Calculated properties

DFT (r2SCAN) predicts that a free-standing 0.65 nm thick (11-20) film of MoP (P-6m2) (4 atomic layers, with 5.6 H atoms/nm² adsorbed in an ordered layer on the top face) (remark: this method missed its lab check on elements' work functions; magnetic here, unlike the bulk, perhaps spuriously) has an average work function of the top and bottom surfaces of 4.78 eV.
rev-vdW-DF2 gives the reaction CH₄* → CH₃* + H* on Al-terminated Al₃Ta(110) precovered with 8.6 CH₃ per nm² (in-plane cell area 1.4 nm²) (remark: this method missed its lab check on clean surfaces' barriers; the layer has a lower arrangement that the search missed; the layer rearranges into a higher form than its reference, and a lower one may exist) an activation energy from the adsorbed reactant of 2.46 eV, an ETS relative to the gas-phase reactant of 2.32 eV and an ETS(covered) − ETS(clean), both relative to the gas phase of 0.78 eV.
r2SCAN+rVV10 gives a two-dimensional GeSe monolayer with the SnS-type lattice (at -2% strain along the zigzag axis with the other axis held, in a form that is relaxed from a start with the two planes slid opposite ways, and the metals close together between the chalcogens, on the polar form's lattice) (remark: not checked against measurements; the gap closes away from the polar form, so it's sensitive to the k-mesh) an energy measured from that of the polar phase of -69.50 meV per 4-atom cell.
r2SCAN+rVV10 gives the band of the O-H stretch of weakly hydrogen-bonded OH bonded to Si (the lower in wavenumber of 2 such; one mode per cell) at the reacting site before the step O-SiMe3* + ZrCl4 → O-ZrCl3* + SiMe3Cl (earlier: SiMe3(NMe2) binds at O-H and loses NMe2 as HNMe2) on α-cristobalite SiO2(101) with 4.9 single silanols per nm² (1.6 nm² cell) (remark: not checked against measurements) an IR intensity per cell with the field normal to the surface of 15 km/mol.